amorphous SiO₂ surface with an OH density of 4.1 nm⁻², reaction Mo(CO)6 → Mo(CO)5* + CO at a full inhibitor layer of trimethoxy(phenyl)silane (bound by SiPh(OMe)3 + H* → SiC8H11O2* + CH4O; 2.1 per nm²), less one molecule per cell,, 1.45 nm² surface unit cell
functional: r2SCAN+rVV10
remark: one patch of a glass that a learned potential made; the reference layer relaxed to a lower form; the slab has a lower form
Bader charge on the reacting O atom in the transition state: -1.50 e
Bader charge on the reacting Mo atom in the transition state: 1.47 e
Bader charge on the reacting C atom in the transition state: 1.12 e